PBEsol+U gives HfZr2TiSe8 (No. 111) a conduction-band effective mass of 0.19 m0.
PW91 gives CsRbCd2F6 (No. 225) a conduction-band effective mass of 0.41 m0.
PBE+D3(BJ) gives LuGaAl2O6 (No. 12) a conduction-band effective mass of 0.37 m0.
PBEsol gives Sc2In2Al3N7 (No. 160) (-3% (0001) biaxial strain) a conduction-band effective mass of 0.47 m0.
PBE gives ordered GaP0.75As0.25 (No. 38) (at a pressure of 1.5 GPa) a conduction-band effective mass of 0.11 m0.
revPBE predicts that ordered In0.5Al0.5N (No. 156) ((0001) in-plane biaxial strain of +1.5%, no out-of-plane cell relaxation) has a conduction-band effective mass of 0.13 m0.
AM05 predicts that BaSrZr2O6 (No. 38) (+2.4% uniaxial deformation along [001], cell otherwise fixed) has a conduction-band effective mass of 0.55 m0.
LDA predicts that beta-Sn3N4 (P63/m) (remark: doubtful: the gap is so narrow that the bands may be inverted) has a conduction-band effective mass of 0.10 m0.
mBJ predicts that Ga3AlIn2N6 (No. 157) (+3% [1-100] uniaxial strain) has a conduction-band effective mass of 0.22 m0.
SCAN gives cesium hexafluorosilicate (Cs2SiF6) (No. 225) a conduction-band effective mass of 0.51 m0.
PBEsol predicts that Sc2GaN3 (No. 164) ((0001) in-plane biaxial strain of +2.4%, no out-of-plane cell relaxation) has a conduction-band effective mass of 0.40 m0.
PBEsol+D3(BJ) gives KBe2BO3Cl2 (No. 155) a conduction-band effective mass of 0.49 m0.
rSCAN gives GeSi2O6 (C2) a conduction-band effective mass of 0.53 m0.
r2SCAN predicts that TlSe-type KInS2 (No. 140) (constrained to the TlInS2 lattice) has a conduction-band effective mass of 0.31 m0.
LDA predicts that Cu2PbO2 (No. 15) has a conduction-band effective mass of 0.35 m0.
LDA predicts that cubic calcium titanate (No. 221) has a conduction-band effective mass of 0.51 m0.